[DD-RSH-CAM] tetragonal ordered Ge0.25Si0.75 [P-4m2], Na substituting for Si, ordered alloy, 2g site coordinated by 2 Si and 2 Ge, mean distance 2.38 Å (remark: this method missed its lab check): E_c − ε(0/−) = 0.15 eV
[HSE06 (relaxed in HSE06)] interstitial O in amorphous In-Ga-Zn-O with an In:Ga:Zn atomic ratio of 1:1:4, where, in charge state 0, a peroxide bond joins an O lying 2.00 Å from Zn and 2.20 Å from In to an O lying 1.97 and 1.99 Å from two Zn atoms (remark: a learned potential made the glass; not checked against measurements, and a related check on crystals missed; the RPA puts such levels lower in energy; one site in one model; includes a lasting rearrangement of the glass): E_c − ε(0/2−) = 0.97 eV